Simulation summary

Q: What does r2SCAN give for an O atom (bonded to 2 In and 2 Ga; 2.82 Å from the defect) at interstitial H (charge -1; as a hydroxyl; nearest metals In at 2.6 Å, In at 2.7 Å, Ga at 2.8 Å, In at 2.8 Å and In at 3.0 Å) in a-InGaZnO$_4$ cooled at a rate of 270 × 10¹² K/s (remark: such values missed their lab check; a learned potential made the glass; metals trap two of the electrons, and in HSE06 such forms are almost never as stable as charge +1; includes a lasting rearrangement of the glass)?
A: The ¹⁷O NMR quadrupolar coupling parameter C_Q is 4.66 MHz and the quadrupole asymmetry parameter η is 0.17.